Pd9SrP5 [P63/mmc] / r2SCAN / net spin moment 0.00 μ_B/atom
YSbP4 [P21/m] / r2SCAN / net spin moment 0.00 μ_B/atom
PbBi6O4(PO4)4 [P-1] / r2SCAN+rVV10 / net spin moment 0.00 μ_B/atom
YAgS2 [P21/c] / r2SCAN / net spin moment 0.00 μ_B/atom
MoPbSr2O6 [Cmc21] / r2SCAN / net spin moment 0.00 μ_B/atom
AlMoOs2 [Fm-3m] / r2SCAN / net spin moment 0.00 μ_B/atom
ZnIr2Hf [Fm-3m] / r2SCAN / net spin moment 0.00 μ_B/atom
ScCuS2 [R-3m] / r2SCAN / net spin moment 0.00 μ_B/atom